First-principles data

| crystal | space group | functional | average DOS within approximately ±0.2 eV of the Fermi level [states/eV per atom] | average band velocity magnitude at E_F [10⁵ m/s] | near-E_F spin polarization [%] | isotropic shear modulus μ (Hill approximation) [GPa] | isotropic Young's modulus in the Voigt–Reuss–Hill (VRH) scheme [GPa] | stiffness matrix element C11 [GPa] |
|---|---|---|---|---|---|---|---|---|
| RhCu | #221 | GGA-PBEsol | 1.422 | 3.128 | -18.78 | 49.21 | 137.2 | 221.9 |